| Formula | Space group | Method | E_f [eV atom⁻¹] |
|---|---|---|---|
| RuV2 | P-3m1 | r2SCAN meta-GGA | -0.27 |